We ran DFT (PBEsol) on hexagonal HfNi6Ge (P-6m2) and found that its phonon-limited resistivity at 300 K is 28 μΩ cm. When In3Al3P5Bi (P3m1) is calculated with MS-B86bl, the volume is 25 Å³ per atom. We ran PET-OMAD-S (machine-learned potential) on hexagonal Nb2AuC (P63/mmc) and found that its elastic constant C44 is 72.39 GPa, its Poisson's ratio (Hill average) is 0.328, its longitudinal speed of sound in a polycrystal is 5.054 km/s, its transverse speed of sound in a polycrystal is 2.558 km/s and its elastic Debye temperature is 349.4 K. When tetragonal SrCaTi2N4 (P4mm) is calculated with DFT (PBEsol) (remark: doubtful), the static dielectric constant is 35. When tetragonal Au3SbSe4 (I-42m) is calculated with DFT (PBEsol), the formation energy is 0.1 eV per atom. When tetragonal Hg2ZnSeTe2 (I-4m2) is calculated with PET-MAD-S 1.6 (machine-learned potential), the elastic constant C44 is 24.22 GPa, the Poisson's ratio (Hill average) is 0.334, the longitudinal speed of sound in a polycrystal is 3.049 km/s, the transverse speed of sound in a polycrystal is 1.523 km/s and the elastic Debye temperature is 161.7 K. When tetragonal CaCu2SiS4 (I-42m) (uniaxially strained by +0.8% along [100]) is calculated with SevenNet-l3i5 (machine-learned potential), the energy relative to the unstrained cell is 0.142 meV/atom and the uniaxial stress, positive in tension is 0.299 GPa. We ran DFT (PBEsol) on rhombohedral Re4S4Te3Se (R3m) (under biaxial strain of +1% in the (0001) plane) and found that its density of states within about 0.4 eV of the Fermi level is 0.132 states/eV per atom, its energy relative to the unstrained cell is 2.231 meV/atom and its mean in-plane stress, positive in tension is 1.719 GPa. When rhombohedral In3Al2P2Sb3 (R3m) (uniaxially strained by +3% along [1-100]) is calculated with PET-OMat-S (machine-learned potential) (remark: without LO-TO splitting), the highest zone-center phonon is 399 cm⁻¹. We ran SevenNet-0 (machine-learned potential) on tetragonal Ru2PtPd (P4/mmm) and found that its lowest optical phonon at the zone centre (negative if imaginary) is -176.3 cm⁻¹. When monoclinic Ag2CdSnSTe3 (Cm) (uniaxially strained by -2% along [010]) is calculated with PET-OMat-S (machine-learned potential), the lowest optical phonon at the zone centre (negative if imaginary) is 28.26 cm⁻¹. We ran r²SCAN+rVV10 on tetragonal Ag2NiGeS4 (I-4) (remark: doubtful: it includes the strain energy of another functional's geometry) and found that its formation energy is -0.4 eV per atom. We ran hybrid DFT (HSE06) on tetragonal Sr2CaAl3 (P4/mmm) (same cell size and shape as Sr2CaMg3) and found that its density of states within about 0.2 eV of the Fermi level is 0.625 states/eV per atom. We ran DFT (PBEsol) on monoclinic CaHfGeO5 (C2/c) (under biaxial strain of +2% in the (001) plane) and found that its volume is 14 Å³ per atom. We ran r²SCAN+D3(BJ) on RbNaTeCl6 (P312) (-2.4% uniaxial strain along [1-100]) (remark: without LO-TO splitting) and found that its highest zone-center phonon is 282 cm⁻¹. We ran DFT (PBEsol) on tetragonal Ni6GaAs (P4/mmm) and found that its formation energy is -0.3 eV per atom. We ran DFT (PBEsol) on monoclinic Y5Ge (C2/m) (remark: doubtful: the average over energy may be far from the value at the Fermi level itself, and can even change the other way) and found that its density of states within about 0.2 eV of the Fermi level is 1.343 states/eV per atom. When YHOSe (P21/m) (-1.5% biaxial strain in the (001) plane) is calculated with MACE-MPA-0+D3(BJ) (machine-learned potential), the energy relative to the unstrained cell is 3.150 meV/atom and the mean in-plane stress, positive in tension is -2.047 GPa. When rhombohedral BaSrBiVO6 (R3) (same cell size and shape as BaSrBiSbO6) is calculated with LC-ωPBE, the lowest optical phonon at the zone centre (negative if imaginary) is 97.61 cm⁻¹. When Cd2SnSiP4 (I-4) (+1.2% biaxial strain in the (110) plane) is calculated with DFT (PBEsol) (remark: without LO-TO splitting), the highest zone-center phonon is 446 cm⁻¹. We ran HSE03 on Mn2C (I4/mcm) (remark: doubtful: it relaxed to a cell whose proportions differ from the given one's by over 8%) and found that its density of states within about 0.4 eV of the Fermi level is 0.487 states/eV per atom, its spin polarisation near the Fermi level is -19.31 %, its highest zone-centre vibration of the computed cell is 507.9 cm⁻¹ and its largest spin moment on one atom is 3.583 μB. We ran HSEsol on AlN (F-43m) and found that its calculated band gap is 4.5 eV. Experiment gives AlN (F-43m) a band gap of 5.34 eV (zincblende). When InScAlN3 (C2/m) is calculated with hybrid DFT (HSE06), the mean distance from In to its 6 nearest neighbours is 2.282 Å. We ran SCAN on monoclinic AlIn2Se2P2 (C2/m) (remark: doubtful: it includes the strain energy of another functional's geometry) and found that its formation energy is -0.2 eV per atom.